DFT results

germanium (100)-(2×1) with a single hydrogen on each dimer atom, etch step (*Ge)2GeBr2 + Br(g) → (*Ge)GeBr3 + *Ge• (Br• breaking the Ge-Ge back bond; once the site has reacted with 1 HBr), 1.28 nm² slab cell; r2SCAN+rVV10 (remark: the path was followed in a higher electronic state); equilibrium length of the newly formed Ge-Br bond in the optimized product structure 2.34 Å